DFT results

With PBE0@PBE, we obtain for a 2D sheet of Sn3GeSSe7 (Pm, monoclinic) (1 layer thick) (remark: doubtful) an electron affinity of 4.93 eV.
With DFT-PBE, we obtain for Sc2InAlN4 (010) (C2/m, monoclinic) (4.8 Å thin film) an electron affinity of 3.54 eV.
Calculations on a 2D sheet of BiSb3S3Te3 (Cm, monoclinic) (1 layer thick) with rev-vdW-DF2 (remark: doubtful) yield an electron affinity of 4.82 eV.
With DFT-PBE, we obtain for NaAg4Br5 (100) (C2/m, monoclinic) (12.0 Å thin film) an electron affinity of 5.27 eV.